rhombohedral Sc₂S₃ (space group R3̄), external pressure of 2 GPa
functional: DFT-r2SCAN
remark: without LO-TO splitting
ω_max(Γ): 365 cm-1